Calculated properties

Task: estimate the r²SCAN result for Hf3SnO8 (Pmmm).
Answer: shear modulus μ 106 GPa and elastic modulus 274 GPa

Q: What does r²SCAN give for CeGeAsO6 (P312)?
A: The shear modulus μ is 73 GPa and the elastic modulus is 192 GPa.

Task: estimate the r²SCAN result for Li6Ba8Mg2NF23 (Pmmn).
Answer: shear modulus μ 48 GPa and elastic modulus 120 GPa

Q: What does r²SCAN give for Sc3HfN (P3m1)?
A: The shear modulus μ is 53 GPa and the elastic modulus is 132 GPa.

Task: estimate the r²SCAN result for Y4O5Te (P-3m1).
Answer: shear modulus μ 54 GPa and elastic modulus 142 GPa

Task: estimate the r2SCAN+rVV10 result for Mg2Zn16P6Se9 (F222).
Answer: shear modulus μ 37 GPa and elastic modulus 95 GPa

Q: What does r2SCAN+rVV10 give for Ba2ZnH6 (P-3m1)?
A: The shear modulus μ is 35 GPa and the elastic modulus is 84 GPa.

Q: What does r²SCAN give for Ho6ScSe8 (Fm-3m)?
A: The shear modulus μ is 46 GPa and the elastic modulus is 115 GPa.